Computed values

ScNiSi (space group Pnma); PBE; density of states N(E) averaged over approximately E_F ± 0.4 eV 0.527 states/eV per atom
TaSi2 (space group I4/mmm, #139), (001)-oriented surface, 16.3 Å film; PBE (remark: doubtful: it includes the strain energy of another functional's geometry); γ_surf 1.92 J/m2
LiCrO2 (space group C2/m), N substituting for O, 1 in 16; r2SCAN0 (remark: doubtful); calculated widest gap in the density of states around E_F 3.043 eV
La5YO9 (space group Cm, #8), neutral v_O (site 4 of 9), 45-atom cell; r2SCAN+D3(BJ); calculated widest gap in the density of states around E_F 3.471 eV; calculated E_LUMO − E_HOMO 0.697 eV
Nb2CN (space group R-3m), neutral N vacancy, 28-atom cell, from the pure elements; PBEsol; formation energy E_f 1.52 eV
ordered Hf0.5Ti0.5Si, thin (100)-oriented layer, about 7 Å thick (on the ordered crystal's own axes); LDA; density of states N(E) averaged over approximately E_F ± 0.2 eV 0.624 states/eV per atom
Ni3Cu3Al2 (space group R-3m), (11-20) surface, 10.2 Å film; PBE; density of states N(E) averaged over approximately E_F ± 0.2 eV 0.551 states/eV per atom
W4Cr (space group R-3m); r2SCAN+rVV10; density of states N(E) averaged over approximately E_F ± 0.2 eV 0.473 states/eV per atom